UHSe2 in R3m was studied in r2SCAN+rVV10, where its electron density of states mass equals 12 m_e, its effective density of conduction states at 300 K equals 9.8e+20 per cm³, its distance to the next conduction band of its spin equals 0.21 eV, its hole mass equals 6.2 m_e, its hole density of states mass equals 6.0 m_e and its effective density of valence states at 300 K equals 3.7e+20 per cm³.
MgInCrO4 in P4122 was studied in r2SCAN+U, where its electron density of states mass equals 0.39 m_e, its effective density of conduction states at 300 K equals 6.2e+18 per cm³, its distance to the next conduction band of its spin equals 0.82 eV, its hole mass equals 19 m_e, its hole density of states mass equals 14 m_e and its effective density of valence states at 300 K equals 1.4e+21 per cm³.
Mg3HgSe4 in P-43m was studied in r2SCAN+rVV10, where its electron density of states mass equals 0.17 m_e, its effective density of conduction states at 300 K equals 1.8e+18 per cm³, its distance to the next conduction band equals 1.83 eV, its hole mass equals 1.1 m_e, its hole density of states mass equals 4.2 m_e and its effective density of valence states at 300 K equals 2.2e+20 per cm³.
C11H17ClO2 in P-1 was studied in r2SCAN+rVV10, where its electron density of states mass equals 4.9 m_e, its effective density of conduction states at 300 K equals 2.7e+20 per cm³, its distance to the next conduction band equals 0.01 eV, its hole mass equals 9.1 m_e, its hole density of states mass equals 10 m_e and its effective density of valence states at 300 K equals 8.5e+20 per cm³.